Crystal & Case & Theory & Remark & ΔEB(Si 2p) relative to the same site in the perfect lattice [eV] & Si 2p BE shift referenced to the mean over Si sites in the pristine host [eV] & Si 2p initial-state CLS vs. the equivalent site in defect-free bulk [eV] & Final-state relaxation contribution to the Si 2p BE shift from the perfect-lattice value at the same site [eV] \\
\hline
4H-SiC & Ta interstitial, 4H polytype, charge +3, atom: Si with 3 C at 1.76 to 1.92 Å, 1 Ta at 2.27 Å and 1 Si at 2.62 Å, 2.3 Å from the defect & r²SCAN ΔSCF & such values missed their lab check; the frozen core may make Si's shifts 10 to 20% too large & 0.86 & 0.87 & 1.34 & -0.48 \\